First-principles data

formula & symmetry & case & theory & remark & ΔE$_{f}$ [eV] \\
\hline
Cu$_{5}$Si & #189 & neutral Cu vacancy (VCu) (next to 9 Cu and 3 Si), Si-rich environment, 36 atoms per supercell & vdW-DF2 & doubtful: it includes the strain energy of another functional's geometry & -0.13 \\
LaPdAgSn2 & P4/nmm & neutral Pd vacancy, 30-atom cell, from the pure elements & DFT-PBEsol & - & 1.38 \\
Mg2CoH5 & P4/nmm & neutral H vacancy (site 2 of 2), 32-atom cell, from the pure elements & DFT-PBEsol & - & 1.15 \\
ScZrBi & #139 & neutral native Bi interstitial (Bi$_{\mathrm{i}}$), 30-atom cell, μ$_{i}$ = μ$_{i}$(pure element) & BEEF-vdW & doubtful: it includes the strain energy of another functional's geometry & 3.24 \\
LaGaSe$_{2}$ & #31 & neutral La vacancy (VLa), 32-atom cell, μ$_{i}$ = μ$_{i}$(pure element) & DFT (r2SCAN) & - & 6.30 \\
La$_{2}$NiGa$_{10}$ & #139 & neutral Ga vacancy (VGa) (site 1 of 4), 26-atom cell, μ$_{i}$ = μ$_{i}$(pure element) & r²SCAN+SOC & doubtful: it includes the strain energy of another functional's geometry & 0.54 \\
Mn$_{2}$CoGe & #123 & neutral Co vacancy (VCo), 32-atom cell, μ$_{i}$ = μ$_{i}$(pure element) & PET-OMat-S (machine-learned potential) & - & 1.34 \\
Y3Pd4Ga4 & C2/m & neutral Ga-on-Pd antisite (9-fold site), 33-atom cell, from the pure elements & hybrid DFT (HSE06) & doubtful: it includes the strain energy of another functional's geometry & 0.63 \\
InAl$_{5}$As$_{6}$ & #5 & neutral In vacancy (VIn), 48-atom cell, μ$_{i}$ = μ$_{i}$(pure element) & r²SCAN+D3(BJ) & doubtful: it includes the strain energy of another functional's geometry & 4.20 \\
Zr2TiNbN4 & P4mm & neutral N vacancy (next to 1 Ti and 5 Zr), 32-atom cell, from the pure elements & hybrid DFT (HSE06) & doubtful: it includes the strain energy of another functional's geometry & 3.32 \\
Ag$_{12}$Zn$_{3}$Ga & #123 & neutral Zn vacancy (VZn) (site 2 of 2), 32-atom cell, μ$_{i}$ = μ$_{i}$(pure element) & PET-OMat-S (machine-learned potential) & - & 0.79 \\
LaY$_{2}$Lu$_{3}$O$_{9}$ & #8 & neutral Lu-on-Y antisite defect (LuY) (site 1 of 2), 30-atom cell, μ$_{i}$ = μ$_{i}$(pure element) & hybrid DFT (HSE06) & doubtful: it includes the strain energy of another functional's geometry & 0.20 \\
Pt12GaSn3 & P4/mmm & neutral Sn-on-Pt antisite (site 2 of 5), 32-atom cell, from the pure elements & MACE-MPA-0 (machine-learned potential) & - & 1.68 \\
Y3Rh4In7 & P-1 & neutral Rh vacancy (9-fold site), 28-atom cell, from the pure elements & DFT (r2SCAN) & - & 0.96 \\
MgHfPtZn & #216 & neutral Hf-on-Mg antisite defect (HfMg), 32-atom cell, μ$_{i}$ = μ$_{i}$(pure element) & PET-OMat-S (machine-learned potential) & - & 0.29 \\
ordered Hf$_{0.6}$Zr$_{0.4}$S$_{1.2}$Te$_{0.8}$ & #1 & neutral Te vacancy (VTe) (site 3 of 4), 30-atom cell, μ$_{i}$ = μ$_{i}$(pure element) & optB88-vdW & doubtful: it includes the strain energy of another functional's geometry & 2.79 \\